La₁₃CoPdBi₁₀Te₃ in R3, No. 146 was studied in DFT (r2SCAN), where its shear modulus equals 30 GPa and its Young's modulus equals 75 GPa.
Cu₃SiO₃ in Pmc2₁, No. 26 was studied in DFT (r2SCAN), where its magnetic moment equals 0.00 μB per atom.
Ni₉N in P321, No. 150 was studied in DFT (r2SCAN), where its formation energy equals 0.05 eV per atom.
W₃SiN₅ in R3m, No. 160 was studied in DFT (r2SCAN), where its volume equals 10.2 Å³ per atom.
Co₇H in R3̄m, No. 166 was studied in DFT (r2SCAN), where its formation energy equals 0.03 eV per atom.
CaTiSe₂ in R3̄m, No. 166 was studied in DFT (r2SCAN), where its density equals 4.54 g/cm³, its energy above competing phases equals 91 meV/atom, its cohesive energy equals 4.67 eV/atom and its states at Fermi level equals 0.15 per eV per atom.
Within PBEsol+DMFT at 600 K with a fixed double counting, Mo₂CrAl₃Ge₃ in Fdd2, No. 43 (double counting: fixed, bands: pbesol, kelvin: 600) is found to have a magnetic ions' share of the states at the poorer edge of the gap by DMFT, taken as 0 if there is no gap or a wide band sets it of 0.00 %.
A (211) slab of Cd₃Cr₈GeS₁₆ in P4̄m2, No. 115 was studied in DFT (r2SCAN) (remark: may be polar), where its surface energy equals 0.78 J/m².
Within DFT (r2SCAN), Cu2TiAl in Fm-3m is found to have a density of 6.27 g/cm³, a cohesive energy of 4.35 eV/atom and a states at Fermi level of 0.398 per eV per atom.
Mo₃N₄ in Pbcn, No. 60 was studied in DFT (r2SCAN), where its states at Fermi level equals 0.01 per eV per atom.
Within DFT (r2SCAN), Cr₂P in Pnma, No. 62 is found to have a largest atomic moment of 2.87 μB, a magnetisation of 0.00 T and a size of the spin polarisation at Fermi level of 0.00 %.
TiMo₄Ga₂ in P1̄, No. 2 was studied in DFT (r2SCAN), where its formation energy equals -0.23 eV per atom.